DFT results

compound & symmetry & case & theory & remark & result \\
\hline
triclinic magnesium pyroborate & - & N-on-O substitution (site 1 of 5), doped with 10% nitrogen & PBE0@PBE & doubtful & calculated widest band gap in the vicinity of the Fermi level 3.298 eV \\
monoclinic InGaS₃ (010) surface & Cm, no. 8 & 7.7 Å thick layer & PBEsol & - & electron affinity (EA) 4.44 eV \\
rhombohedral zinc silicon nitride & R3m, no. 160 & - & PET-MAD-S 1.6+D3(BJ) (machine-learned potential) & - & bulk modulus K 192 GPa \\
tetragonal Sr₃Zr₃Mg₂ & P-4m2, no. 115 & neutral missing Mg atom (8-fold site), 32 atoms per supercell & PBE & - & density of states N(E) averaged over approximately EF ± 0.4 eV 1.451 states/eV per atom \\